DFT results

orthorhombic Mg33Pt16Sn15 (Fmm2), no spin / r2SCAN / energy of formation -0.60 eV per atom
SrBiFeTiO6 (R3) / r2SCAN+U / computed least direct gap 2.76 eV / computed band gap with spin-orbit coupling 2.63 eV
Cd3IrO6 (R-3), (01-12) surface / r2SCAN / surface energy 0.93 J/m²
Ag2ZnGaF7 (Imma) / DD-RSH-CAM with spin-orbit coupling / computed excess of the least direct gap over the band gap by DD-RSH-CAM 0.03 eV
tetragonal RbCuTe2 (P4/nmm), (1 1 1) face / r2SCAN+rVV10 / work function 4.26 eV
orthorhombic Ba3SnO5 (Amm2) / HSE06 / computed band gap 4.08 eV
triclinic Mn2FeWO6 (P1) / r2SCAN+U / computed band gap 1.76 eV
trigonal SrGe4O9 (P321) / HSEsol / computed band gap 5.36 eV
tetragonal Ba5Sb2O2 (P4/mmm) / HSE06 / computed least direct gap 0.89 eV
Sc7Ag2Te2 (Imm2) / HSE06 / computed band gap 0.00 eV
monoclinic Sc3SbTe2 (C2/m) / r2SCAN+rVV10 / volume 25.2 Å³ per atom
tetragonal Mg4Rh5In (P4/mmm) / r2SCAN / energy of formation -0.51 eV per atom
Ti8C4N3 (C2/m), (001) surface, sites: 1 / RPA, on RPBE's structures / adsorption energy of Cl in the RPA -2.53 eV
Tl2Pb2Se3 (C2/m) / r2SCAN+rVV10 / energy of formation -0.53 eV per atom
KPd5Sb3 (Cmcm), (010) surface / r2SCAN / surface energy 0.76 J/m²
monoclinic Li4Sr3Si2N6 (C2/m) / an estimate of Ce³⁺'s light (r2SCAN+U ΔSCF and a learned potential's force constants) / estimated Stokes shift of Ce³⁺ 0.22 eV / estimated width of each of Ce³⁺'s two emission bands at 300 K 196 meV
trigonal Fe3Al2Ge (P-3m1), (11-20) face / r2SCAN / surface energy 1.48 J/m²
monoclinic Ir8As23N (Pm) / r2SCAN / bulk modulus 141 GPa
rhombohedral ScSbSe3 (R3m) / r2SCAN+D4 / bulk modulus 35 GPa
M'-YTaO4 (P2/c) / r2SCAN / electronic permittivity by r2SCAN 4.32
orthorhombic Tl3WO7 (Cmcm) / r2SCAN / energy of formation -1.33 eV per atom
rhombohedral ScZrMnNi3 (R3m) / r2SCAN / density 7.13 g/cm³ / energy above competing phases 17 meV/atom / cohesive energy 4.88 eV/atom / states at Fermi level 0.77 per eV per atom
NbRu2Be (Fm-3m), (331) surface / r2SCAN / surface energy 2.77 J/m²
hexagonal SrSn3O4 (P-62c) / r2SCAN / bulk modulus 44 GPa
rhombohedral InSbTe3 (R3m) / the RPA on parting layers (on PBEsol's orbitals, with r2SCAN+rVV10's spacing and relaxation) / exfoliation energy by the RPA 18.2 meV/Å²
trigonal K3V3O8 (P-3m1) / r2SCAN+U+rVV10 / computed least direct gap 1.40 eV
monoclinic Lu2Mo4O15 (P21/c), Cl interstitial defect / the study of a defect (r2SCAN, against HSE06's band edges) / defect's formation energy in mid-gap, under the growth that favours it 2.01 eV / interstitial's formation energy in mid-gap, from its element 0.81 eV
Ti3SnC2 MAX phase (P63/mmc), (0001) face / r2SCAN / work function 4.86 eV
tetragonal Sr3Ga2O6 (I4/mmm) / r2SCAN / density 5.52 g/cm³ / energy above competing phases 15 meV/atom / cohesive energy 5.18 eV/atom
Fe3Sn (P63/mmc) / PBEsol / density 9.01 g/cm³ / energy above competing phases 71 meV/atom / states at Fermi level 0.66 per eV per atom
cubic ZrAuIn (F-43m) / r2SCAN / energy of formation -0.08 eV per atom
Ti5VC6 (C2/m), interstitial Cl / r2SCAN (remark: with one C atom pushed out of its site, with the framework broken) / binding energy of one added Cl atom -3.42 eV